Computed values

Within a collision-limit estimate on ωB97M(2)//PBE0-D3(BJ), the gas-phase reaction CuH → Cu + H (remark: not checked against measurements) is found to have a log10 of an upper bound on the high-pressure rate constant in s⁻¹ at 200 °C of -14.9, a log10 of an upper bound on the high-pressure rate constant in s⁻¹ at 300 °C of -9.6 and a log10 of an upper bound on the high-pressure rate constant in s⁻¹ at 400 °C of -5.9.

A surface Si atom (bonded to 2 Si and 4 Ti, and to Si of the adsorbate; 0.1 Å below the adsorbate-free surface's top heavy atom) beside reacted trisilylamine (split into H8NSi3 (on Si and Ti) and H (on Si and Ti)) on bare C54-TiSi2(001) (coverage 0.64 per nm²) was studied in PBEsol ΔSCF on r²SCAN+rVV10 geometries (remark: its lab check passed, but had no case like this; the thin slab distorts; the surface is metastable, as it has a lower form; other products may be lower), where its Si 2p3/2 core-electron binding energy (CEBE) from E_F on a scale anchored to one measured line equals 99.31 eV and its ΔBE(Si 2p3/2) vs. the substrate peak equals 0.16 eV.

Within r²SCAN-D4//ωB97X-D3(BJ), the gas-phase dissociative electron attachment e⁻ + BH3(SMe2) → BH2(SMe2)⁻ (as loosely held pieces) + H (remark: not checked against measurements) is found to have a thermochemical threshold E_th(0 K) of 2.39 eV.

Within HSE06 on r²SCAN geometries, an O atom (bonded to 1 In, 1 Ga and 2 Zn; 3.90 Å from the defect) at interstitial H (charge +1; as a hydroxyl; nearest metals Ga at 2.5 Å, Zn at 2.5 Å, Zn at 2.5 Å, Zn at 2.6 Å and Ga at 3.0 Å) in amorphous InGaZnO4 (remark: such values missed their lab check; a learned potential made the glass) is found to have a ¹⁷O quadrupole coupling constant (C_Q) of -2.69 MHz.